formula & space group & case & theory & subthreshold swing of the n-type transistor [mV per decade] & drain-induced barrier lowering of the n-type transistor [mV/V] & mobility of electrons along the channel [cm²/(V s)] & rate at which polar phonons scatter the channel's electrons [per ps] \\
\hline
GaSbO4 & P-421m & carriers: electrons, level: amset-hse06, length: 16, thickness: 5, oxide: 1, gates: 2, supply: 0.7, off: -8 & HSE & 66 & 36 & 311 & 22.7 \\